Calculated properties

formula  space group  case  theory  result
In5NP3As  Imm2  -3% uniaxial strain along [100], other dimensions held  HISS+SOC  calculated band gap 0.82 eV
BaMgAg2  R-3m  -  r²SCAN  density 5.472 g/cm³; mean distance to the nearest neighbour 2.959 Å; lattice constant a 4.835 Å; lattice constant c 16.97 Å; mean distance from the Ag site to its 10 nearest neighbours 3.164 Å